{"compound": "Ba6NiCu", "space_group": "P-31c, no. 163", "method": "DFT-r2SCAN", "ρ [g/cm³]": 3.90, "atomization energy per atom [eV atom⁻¹]": 2.56, "density of states at the Fermi level [per eV per atom]": 0.69}
{"compound": "Cd2SnO4", "space_group": "Pbam", "method": "DFT-r2SCAN", "ρ [g/cm³]": 7.62, "energy above the convex hull of competing phases [meV atom⁻¹]": -16, "atomization energy per atom [eV atom⁻¹]": 3.94}
{"compound": "YAgBi2", "space_group": "P4/nmm, no. 129", "method": "DFT-r2SCAN", "ρ [g/cm³]": 9.65, "energy above the convex hull of competing phases [meV atom⁻¹]": 53, "density of states at the Fermi level [per eV per atom]": 0.36}
{"compound": "NaCa9Ti9TaSi10O50", "space_group": "P1, no. 1", "method": "r2SCAN+U", "ρ [g/cm³]": 3.72, "energy above the convex hull of competing phases [meV atom⁻¹]": 1}
{"compound": "NiIr2O6", "space_group": "P321, no. 150", "method": "DFT-r2SCAN", "ρ [g/cm³]": 10.00, "energy above the convex hull of competing phases [meV atom⁻¹]": 61, "atomization energy per atom [eV atom⁻¹]": 4.92, "density of states at the Fermi level [per eV per atom]": 0.43}
{"compound": "Cs2LiTbCl6", "space_group": "Fm-3m, no. 225", "method": "DFT-r2SCAN", "ρ [g/cm³]": 3.69, "energy above the convex hull of competing phases [meV atom⁻¹]": -19}
{"compound": "KTlGeTe5", "space_group": "I4/mcm", "method": "DFT-r2SCAN", "ρ [g/cm³]": 5.80, "energy above the convex hull of competing phases [meV atom⁻¹]": 16, "atomization energy per atom [eV atom⁻¹]": 2.65}
{"compound": "ZrMoMn", "space_group": "Cmcm, no. 63", "method": "DFT-r2SCAN", "ρ [g/cm³]": 7.89, "energy above the convex hull of competing phases [meV atom⁻¹]": 52, "atomization energy per atom [eV atom⁻¹]": 4.95, "density of states at the Fermi level [per eV per atom]": 0.75}
{"compound": "Ho2GeSi", "space_group": "Amm2", "method": "DFT-r2SCAN", "ρ [g/cm³]": 8.26, "energy above the convex hull of competing phases [meV atom⁻¹]": 8, "density of states at the Fermi level [per eV per atom]": 0.43}
{"compound": "GeClF3", "space_group": "Cmc2_1, no. 36", "method": "r2SCAN+rVV10", "ρ [g/cm³]": 2.99, "energy above the convex hull of competing phases [meV atom⁻¹]": 39, "atomization energy per atom [eV atom⁻¹]": 3.76}
{"compound": "Ba7BiTi20O36", "space_group": "P1", "method": "r2SCAN+U", "ρ [g/cm³]": 5.61, "energy above the convex hull of competing phases [meV atom⁻¹]": 132}
{"compound": "Hf5ZnSb3", "space_group": "P6_3/mcm, no. 193", "method": "DFT-r2SCAN", "ρ [g/cm³]": 12.05, "energy above the convex hull of competing phases [meV atom⁻¹]": -25, "atomization energy per atom [eV atom⁻¹]": 5.11, "density of states at the Fermi level [per eV per atom]": 0.41}
{"compound": "AlWO4", "space_group": "C2/m", "method": "r2SCAN+U", "ρ [g/cm³]": 7.67, "energy above the convex hull of competing phases [meV atom⁻¹]": -18, "lab value": "density = 7.69 g/cm³ (single crystal)"}
{"compound": "Ni4Pb3Si", "space_group": "P2_1/m, no. 11", "method": "DFT-r2SCAN", "ρ [g/cm³]": 10.67, "energy above the convex hull of competing phases [meV atom⁻¹]": 239, "atomization energy per atom [eV atom⁻¹]": 3.95, "density of states at the Fermi level [per eV per atom]": 0.41}
{"compound": "AgZn2InTe4", "space_group": "I-4", "method": "r2SCAN+rVV10", "ρ [g/cm³]": 5.85, "energy above the convex hull of competing phases [meV atom⁻¹]": 7, "atomization energy per atom [eV atom⁻¹]": 2.80}
{"compound": "CsAuI2Cl", "space_group": "I4/mmm, no. 139", "method": "r2SCAN+rVV10", "ρ [g/cm³]": 5.58, "energy above the convex hull of competing phases [meV atom⁻¹]": 5, "atomization energy per atom [eV atom⁻¹]": 2.74}